Compound, Symmetry, System, Theory, Remark, Result
monoclinic MoWS₃Se, Pm, "2D sheet, 1 layer", rev-vdW-DF2, -, hole effective mass (harmonic mean over directions) 0.530 m0
monoclinic Zr₃Sr₂O₈, C2/m, -, vdW-DF3-opt1, -, V/N 15.2 Å3/atom
NiRu2Cu2Al5, Cm, -, MS-PBEl, -, density of states within about 0.4 eV of the Fermi energy 0.460 states/eV per atom
orthorhombic Ga₄AgAu₃Ba₂, C222, "Ca_Ba, 1 in 6", PET-OMat-S (machine-learned potential), -, ΔE_sub 0.19 eV
tetragonal In₅MgSe₈, I4̄m2, "Cᵢ⁰, 28-atom cell, from the pure elements", hybrid DFT (HSE06), doubtful: it includes the strain energy of another functional's geometry, defect formation enthalpy ΔHf 3.87 eV
Sc2Pd2Ag, P4/mbm, "(100) surface, 3.7 Å film", DFT (PBEsol), doubtful, density of states within about 0.2 eV of the Fermi energy 0.832 states/eV per atom
tetragonal Al₃TiN₄, I4/mmm, "Al_Ti⁰, 40-atom cell", MN15-L, -, density of states within about 0.4 eV of the Fermi energy 0.203 states/eV per atom
tetragonal AuRhFe₂, I4/mmm, "(100) facet, 5.7 Å film", AM05, -, electron work function 4.58 eV
tetragonal Al₄Ni₂CoTi, P4/mmm, "Va_Al⁰, 32-atom cell", DFT (r2SCAN), -, density of states within about 0.4 eV of the Fermi energy 0.535 states/eV per atom
Hf2PtS3Se3, Cm, "sheet, 1 layer", HISS, -, VBM depth below vacuum 6.50 eV
tetragonal silicon disulfide, P4₂/nmc, -, rev-vdW-DF2, -, compression modulus 36 GPa
SrCa5SSe3Te2, Cm, -, SevenNet-0 (machine-learned potential), -, E_form -1.90 eV atom⁻¹
orthorhombic InZr₄N₂, Cmcm, "Va_Zr⁰ (3-fold site), 28-atom cell, from the pure elements", r2SCAN+SOC, doubtful: it includes the strain energy of another functional's geometry, defect formation enthalpy ΔHf 2.13 eV
monoclinic HfIn₂SiO₇, Cm, "(010) facet, 8.8 Å film", DFT (r2SCAN), -, VBM depth below vacuum 7.15 eV
orthorhombic RuTa₂Sc, Immm, "(010) facet, 4.5 Å film", DFT (LDA), -, density of states within about 0.2 eV of the Fermi energy 1.235 states/eV per atom
monoclinic In₄TeSe₂S, Pm, -, DFT (r2SCAN), -, electron effective mass 0.14 m0